First-principles data

Task: estimate the r²SCAN result for Sr4SnTe5 (I4/mmm) (-1.5% uniaxial strain along [001]).
Answer: mean transverse strain 0.162 %

Task: estimate the HSE result for Y2LuAlO (P4/mmm) (at 5 GPa).
Answer: calculated band gap 0.00 eV

Task: estimate the rVV10 result for HfTiSe2Te2 (P2/m) (ε_[010] = -1%, uniaxial).
Answer: longest distance from Hf to its first shell of neighbours 2.895 Å and mean transverse strain 0.329 %

Task: estimate the r²SCAN result for Zr6MnFe2Rh3 (Cmmm).
Answer: net moment 0.13 μB/atom

Task: estimate the SevenNet-0 (machine-learned potential) result for Ru3RhSn8 (P422).
Answer: volume 20.3 Å³/atom

Task: estimate the SevenNet-0+D3(BJ) (machine-learned potential) result for C2BrNO (P-1) (remark: doubtful: it relaxed to a cell whose proportions differ from the given one's by over 8%).
Answer: energy of formation -0.08 eV/atom

Q: What does HSE12s give for CaNiAgSi2 (I-4m2)?
A: The density of states within about 0.2 eV of the Fermi level is 0.366 states/eV per atom, the shear modulus (Hill average) is 42.13 GPa, the Young's modulus (Hill average) is 110.5 GPa, the elastic constant C11 is 154.4 GPa, the elastic constant C12 is 46.92 GPa and the elastic constant C13 is 79.72 GPa.

Task: estimate the rev-vdW-DF2 result for La2Pt4ZnAg3 (C222) ((100)-plane biaxial strain: +2%, cell clamped out of plane).
Answer: density of states within about 0.2 eV of the Fermi level 0.369 states/eV per atom